* RbNa$_{2}$BO$_{3}$ (Pmmn): r2SCAN meta-GGA distance to the next valence band 0.00 eV
* tricalcium magnesium disilicate (Ca$_{3}$MgSi$_{2}$O$_{8}$) (P2$_{1}$/c): r2SCAN meta-GGA distance to the next valence band 0.00 eV
* C$_{16}$H$_{13}$FN$_{2}$O$_{2}$ (P-1): r2SCAN+rVV10 distance to the next valence band 0.14 eV
* potassium sodium indium antimonide K$_{2}$NaInSb$_{2}$ (Cmce): r2SCAN+rVV10 distance to the next valence band 0.05 eV
* strontium magnesium iron hydride SrMg$_{2}$FeH$_{8}$ (P-3m1): r2SCAN meta-GGA distance to the next valence band 0.05 eV
* thorium protactinium nitride ThPaN$_{3}$ (Pnma): r2SCAN meta-GGA distance to the next valence band 0.17 eV
* colquiriite-type LiCaGaF$_{6}$: r2SCAN meta-GGA distance to the next valence band 0.00 eV
* RbTlGeOSe2 (C2/m): r2SCAN+rVV10 distance to the next valence band 0.01 eV
* beta-GaO(OH) (Pmn21): r2SCAN meta-GGA distance to the next valence band 0.15 eV
* C$_{10}$H$_{6}$N$_{2}$S$_{2}$ (C2/c): r2SCAN+rVV10 distance to the next valence band 0.25 eV
* La6RhCl11 (C2/m): r2SCAN+rVV10 distance to the next valence band 0.16 eV
* Mg2GaTaN4 (Pmn21): r2SCAN meta-GGA distance to the next valence band 0.00 eV